Calculated properties

bare, unpassivated amorphous HfO2, surface O atom (bonded to H and 2 Hf; 0.4 Å below the adsorbate-free surface's top heavy atom) beside reacted MeOH (split into CH3O (on Hf) and H (on O)), coverage 0.84 per nm² / HSE06 ΔSCF on r2SCAN+rVV10 geometries (remark: its lab check passed, but had no case like this; one small patch, and a learned potential made the glass; other products may be lower) / core-level O 1s binding energy (from the vacuum level of the adsorbate-free surface, calibrated to one measured line): 537.27 eV / core-level O 1s binding-energy shift (relative to the substrate's own line): 1.65 eV